Computed values

| Formula | Symmetry | Method | Result |
|---|---|---|---|
| TiVTa6 | P4/mmm | DFT (r2SCAN) | density 14.15 g/cm^3; mean nearest-neighbor separation 2.809 Å; cell parameter a 4.599 Å; cell parameter along the c axis 6.570 Å; mean distance between the tantalum site and the 8 closest atoms 2.826 Å |
| monoclinic Tl₂HgTe₂ | P2₁/m | DFT (PBEsol) | density 9.149 g/cm^3; mean nearest-neighbor separation 3.026 Å; cell parameter a 6.314 Å; b 4.443 Å; cell parameter along the c axis 11.26 Å; β angle of the conventional unit cell 96.58 deg |
| La2Co4AsP3 | Amm2 | DFT (r2SCAN) | density 6.938 g/cm^3; mean nearest-neighbor separation 2.402 Å; cell parameter a 5.499 Å; b 5.497 Å; mean distance between the phosphorus site and the 4 closest atoms 2.202 Å |
| N2Se3O2 | C2/c | rVV10 | density 3.912 g/cm^3; mean nearest-neighbor separation 1.728 Å; b 4.442 Å; cell parameter along the c axis 7.169 Å; β angle of the conventional unit cell 101.4 deg; mean distance between the selenium site and the 2 closest atoms 1.758 Å |
| BeCd3SeTe3 | P3m1 | DFT (r2SCAN) | density 5.512 g/cm^3; mean nearest-neighbor separation 2.629 Å; cell parameter a 4.384 Å; cell parameter along the c axis 14.62 Å; mean distance between the beryllium site and the 4 closest atoms 2.583 Å |
| tetragonal ordered Sr₀.₅Ca₀.₅Se₃ | P-4 | DFT (r2SCAN) | density 4.945 g/cm^3; mean nearest-neighbor separation 2.592 Å; cell parameter a 7.128 Å; cell parameter along the c axis 3.975 Å; mean first-shell distance ⟨R⟩ for the Se site 2.389 Å |
| K2ScSbTeS3 | Pm | DFT (r2SCAN) | density 3.592 g/cm^3; mean nearest-neighbor separation 2.794 Å; cell parameter a 7.112 Å; b 4.048 Å; cell parameter along the c axis 7.920 Å; β angle of the conventional unit cell 108.1 deg |
| orthorhombic InHI | Immm | DFT (PBEsol) | density 4.687 g/cm^3; mean nearest-neighbor separation 2.341 Å; cell parameter a 4.716 Å; b 4.822 Å; mean distance between the iodine site and the 9 closest atoms 3.369 Å |
| cubic NaBaScWO₆ | F-43m | DFT (r2SCAN) | density 6.133 g/cm^3; mean nearest-neighbor separation 2.131 Å; cell parameter a 8.069 Å; mean distance between the scandium site and the 6 closest atoms 2.106 Å |
| trigonal ZrSn₃S₆Te₂ | P3m1 | r2SCAN+D3(BJ) | density 4.946 g/cm^3; mean nearest-neighbor separation 2.636 Å; cell parameter a 3.749 Å; cell parameter along the c axis 24.68 Å; mean distance between the zirconium site and the 3 closest atoms 2.534 Å |
| Y2MoNbSi2 | P-4m2 | DFT (r2SCAN) | density 5.817 g/cm^3; mean nearest-neighbor separation 2.762 Å; cell parameter a 3.941 Å; cell parameter along the c axis 7.773 Å; mean distance between the molybdenum site and the 8 closest atoms 2.728 Å |
| triclinic Cd₄Zn₂Se₂TeS₃ | P1 | hybrid DFT (HSE06) | density 5.111 g/cm^3; mean nearest-neighbor separation 2.464 Å; cell parameter a 6.847 Å; b 7.235 Å; cell parameter along the c axis 7.271 Å; average distance from Te to its 4 nearest neighbors 2.763 Å |